Simulation summary

Q: What does r²SCAN give for non-crystalline Al0.77Y0.12K0.11O1.39 (remark: a learned potential made the glass)?
A: The static relative permittivity ε_r is 8.05.

Task: estimate the r2SCAN+rVV10 result for non-crystalline Al0.54Hf0.46O1.73 (remark: a learned potential made the glass).
Answer: density 6.616 g/cm3, tensile modulus 157 GPa, mean cationic coordination number ⟨CN⟩ 5.54, average bond distance 1.976 angstrom and formation energy per atom (E_form) -3.47 eV atom⁻¹

Q: What does r2SCAN+rVV10 give for non-crystalline C-Si (46 at.% Si, balance C, 2.651 g/cm3) (remark: a learned potential made the glass)?
A: The tensile modulus is 260 GPa, the average bond distance is 1.902 angstrom, the formation energy per atom (E_form) is 0.269 eV atom⁻¹ and the pressure is -11 GPa.

Task: estimate the r2SCAN+rVV10 result for amorphous Hf36La26Si26Ti12 oxide (remark: a learned potential made the glass).
Answer: density 6.168 g/cm3, tensile modulus 93.5 GPa, mean cationic coordination number ⟨CN⟩ 5.81, average bond distance 2.129 angstrom and formation energy per atom (E_form) -3.50 eV atom⁻¹

Task: estimate the r2SCAN with HSE06's shift result for amorphous Ti45Te55 oxide (remark: a learned potential made the glass).
Answer: calculated E_g (Tauc) 3.57 eV and optical constant n at 633 nm 2.280

Q: What does r2SCAN+rVV10 give for amorphous Si95P5 oxide (remark: a learned potential made the glass)?
A: The density is 2.238 g/cm3, the tensile modulus is 61.7 GPa, the mean cationic coordination number ⟨CN⟩ is 3.99, the average bond distance is 1.619 angstrom and the formation energy per atom (E_form) is -2.91 eV atom⁻¹.

Q: What does r2SCAN+rVV10 give for non-crystalline Zr0.42Hf0.35Si0.23O2 (remark: a learned potential made the glass)?
A: The density is 6.116 g/cm3, the tensile modulus is 119 GPa, the mean cationic coordination number ⟨CN⟩ is 5.81, the average bond distance is 2.041 angstrom and the formation energy per atom (E_form) is -3.50 eV atom⁻¹.

Task: estimate the r2SCAN with HSE06's shift result for non-crystalline Ge0.31Sb0.29S0.25Te0.15 (remark: a learned potential made the glass; this method failed a lab check: Tauc gap, between like materials).
Answer: calculated E_g (Tauc) 0.417 eV